First-principles data

Task: estimate the HSE06 (partly with r2SCAN force constants) + T-matrix and Boltzmann transport result for H on C's site in 3C-SiC (F-43m) (charge +1, H relaxed off the site, like an interstitial beside a vacancy, no free-carrier scattering, 1e20 defects/cm³) (remark: the same calculation in r2SCAN missed its lab check on dopants that give free carriers; from a small supercell, whose images affect the defect strongly).
Answer: mean phonon-defect scattering rate from the mass change alone (2 THz) 0.0096 ns⁻¹, mean phonon-defect scattering rate from the mass change alone (3 THz) 0.049 ns⁻¹, mean phonon-defect scattering rate from the mass change alone (4 THz) 0.15 ns⁻¹, mean phonon-defect scattering rate from the mass change alone (6 THz) 0.78 ns⁻¹, mean phonon-defect scattering rate from the mass change alone (8 THz) 2.9 ns⁻¹ and mean phonon-defect scattering rate from the mass change alone (12 THz) 6.4 ns⁻¹